DFT results

compound  space group  functional  intraband plasma frequency ω<sub>p</sub> (isotropic average) [eV]  ħω_p,ab [eV]  Drude plasma energy ħω_p along the c axis [eV]  directionally averaged resistivity–mean free path product [10⁻¹⁶ Ω m²]  basal-plane resistivity scaling figure of merit (ρ<sub>0λ</sub>) [10⁻¹⁶ Ω m²]  ρλ along the c-axis [10⁻¹⁶ Ω m²]
LuAuGe  P63mc  DFT-PBEsol  1.709  1.884  1.289  79.93  67.92  123.7